Within HSE06, a neutral Al antisite on the Fe site (Al_Fe) (next to 2 Al and 12 Fe) in Fe8Al (I4/mmm) (27-atom host supercell) is found to have a density of states within about 0.4 eV of the Fermi energy of 0.359 states/eV per atom, a near-E_F spin polarization of -37.85 % and a largest on-site spin moment of 3.034 μ_B.
Within r2SCAN, a neutral O interstitial in WCr4 (I4/m) (25-atom cell) is found to have a density of states within about 0.4 eV of the Fermi energy of 0.764 states/eV per atom.
Ti incorporated on the Zr sublattice (Ti_Zr) (next to 8 In, 1 Mg and 3 Zr) in MgZr5In6 (P-1) (1 out of 10) was studied in r2SCAN+SOC, where its density of states within about 0.4 eV of the Fermi energy equals 0.569 states/eV per atom.
Within HLE17, Ta4CN (C2/m) is found to have a density of states within about 0.4 eV of the Fermi energy of 0.409 states/eV per atom.